According to HSE03, NbP₂ (niobium diphosphide) (space group C2/m) has a calculated E_gap of 0.00 eV.
According to DFT-HSE06, Nb₇Ta₂ (space group C2/m) has a calculated E_gap of 0.00 eV.
According to DFT-HSE06, GaPdRu₂Sc₄(112̄0) surface (space group R3̄m) (11.4 Å thick film) has a calculated E_gap of 0.00 eV.
According to HSEsol, Al₃As₅BGa(010) surface (space group Imm2) (7.7 Å thick film) has a calculated E_gap of 1.08 eV.
At the DFT-PBEsol level, the (010) surface of Fe2HfSi2 (space group Pbcm) (3.5 Å film) shows a calculated E_gap of 0.00 eV.
At the HISS level, Cl₂FRb(010) surface (space group Cm) (6.9 Å thick film) shows a calculated E_gap of 5.02 eV.
At the DFT (LDA) level, SeTe₃W₂ (space group P2/m) shows a calculated E_gap of 0.75 eV.
At the SG4 level, CuLa₈Sn₂(010) surface (space group P1̄) (19.3 Å thick film) shows a calculated E_gap of 0.00 eV.
According to r2SCAN+D3(BJ)-ATM, GaMg₄Sn₅(110) surface (space group P4/mmm) (4.7 Å thick film) has a calculated E_gap of 0.00 eV.
At the DFT-HSE06 level, a (001) surface slab of BrSbSr₂ (thickness ≈ 10 Å, indexed as {100} in the underlying cubic cell, Bi substituted for the outermost Sb) shows a calculated E_gap of 1.54 eV.
At the DFT-HSE06 level, CSc₆Si₂(111) surface (space group Fm3̄m) (15.0 Å thick film) shows a calculated E_gap of 0.00 eV.
According to DFT-HSE06, a 2D slab of CoC₄N₂H₄Cl₂ (space group Cmmm) (2-layer stack) has a calculated E_gap of 2.78 eV.